{"compound": "Ti at the Σ5 (310)[001] symmetric tilt grain boundary in fcc Al", "system": "one solute atom per 1.01 nm²", "method": "r²SCAN", "remark": "this method missed its lab check; may depend on the cell's size", "min E_seg vs. substitutional solute in bulk Al (E_seg < 0: segregation favored) [eV]": -0.12}